r2SCAN+rVV10 run on AuGa₅Te₈ (P4̄2m, tetragonal) finished: theoretical density = 6.09 g/cm3, decomposition energy ΔE_d (compound minus competing phases) = 8 meV/atom, cohesive energy = 3.10 eV per atom
a calculation of effective masses (r2SCAN on HSE06's structure, without spin-orbit coupling) run on lithium gallium oxide (Cm, monoclinic) finished: energy of the lowest opposite-spin conduction state above the conduction band minimum = 0.00 eV, interband spacing to the next-higher band at the electron band edge = 0.79 eV, minimum energy spacing between the highest and second-highest valence bands near the band edge = 0.66 eV, smallest principal effective mass of holes = 0.94 mₑ, magnitude of the exchange splitting of the valence band edge = 0.00 eV, energy separation between the highest and second-highest valence bands at the VBM k-point = 0.79 eV
rev-vdW-DF2 run on ZrMo6O20 (P-1) finished: V/N = 14.4 A^3/atom
r²SCAN run on Li₂CuSi (F4̄3m, cubic) finished: bulk modulus K = 74 GPa
HSE06 with spin-orbit coupling where it matters, averaged at 300 K run on Ca₃PbS₄ (I4/mmm, tetragonal), carriers: both finished: ⟨m_h*⟩ (HSE06) = 0.18 mₑ
r²SCAN run on Lu4Ti3O12 (P-1) finished: theoretical density = 7.74 g/cm3, cohesive energy = 7.08 eV per atom
r²SCAN run on ThCoSb (F-43m), temperature: 300 finished: c-axis phonon thermal conductivity κ_ph at T = 300 K (Boltzmann transport equation, r²SCAN meta-GGA) = 4.26 W/m-K
r2SCAN+rVV10 run on CoAl₂Ta₃O₆F₁₂ (P3̄, trigonal), spin polarization neglected finished: enthalpy of formation = -3.28 eV per atom
r2SCAN+U run on potassium cuprate(III) (Pmmm, orthorhombic), (010) surface plane (remark: may be polar) finished: specific surface energy = 1.20 J/m2
r2SCAN with the coupling to phonons run on Dy₂Ir₃Al (R3̄m, rhombohedral) finished: γ (r2SCAN) = 8.15 mJ/(mol K²)
r²SCAN run on Zr₇B₂N₆ (P3̄m1, trigonal) finished: enthalpy of formation = -1.75 eV per atom
r²SCAN run on Ti₄Cu₂O (Fd3̄m, cubic) finished: bulk modulus K = 166 GPa
r2SCAN+rVV10 run on corundum-type lutetium(III) sulfide finished: magnetization M = 0.00 Bohr magnetons per atom
r²SCAN run on Lu₂MoO₆ (C2/c, monoclinic) finished: LTC in the direction of easiest heat flow at 300 K from the phonon Boltzmann equation at the r2SCAN level = 3.18 W/m-K
r2SCAN+U run on rubidium ferrite (P4₁2₁2, tetragonal) finished: enthalpy of formation = -1.77 eV per atom
phonons at Γ and the response to a field (r2SCAN) run on Cu₂SiTe₃ (Cc, monoclinic), temperature: 900, bands: hse06, carriers: holes, doping: 19 finished: static dielectric constant ε_s (AMSET input) = 15.9, effective polar phonon energy = 27 meV
PBEsol+U, on the structure from r2SCAN+U, of the electrons alone, at long wavelengths run on CaCoTi₂O₆ (P4₂/nmc, tetragonal) finished: refractive index = 2.653, Δn = 0.048
r²SCAN run on NiAlSi (Ima2, orthorhombic), (112) surface plane, spin polarization neglected finished: specific surface energy = 1.47 J/m2
r²SCAN run on rock-salt cadmium(II) sulfide (Fm3̄m, cubic) finished: enthalpy of formation = -0.73 eV per atom; vs experimental value: CdS (ZnS type): formation enthalpy -162 kJ/mol
r²SCAN run on CoTi₆N₄ (Cmcm, orthorhombic) finished: V/N = 10.9 A^3/atom
r2SCAN+D4 run on germanium monotelluride (Cmc2₁, orthorhombic), (010) surface plane finished: ionization potential = 4.87 eV
HSE06 run on ZnTiWO6 (P3) finished: calculated minimum direct band gap = 4.72 eV, calculated band gap in the presence of spin-orbit coupling = 4.59 eV, theoretical density = 6.56 g/cm3, decomposition energy ΔE_d (compound minus competing phases) = 88 meV/atom
HSE06 run on Bi4MgO9 (P2/c) finished: magnetization M = 0.00 Bohr magnetons per atom
PBEsol run on ScTi3N4 (Pm-3m) finished: theoretical density = 5.24 g/cm3, decomposition energy ΔE_d (compound minus competing phases) = 32 meV/atom, DOS(E_F) = 0.38 per eV per atom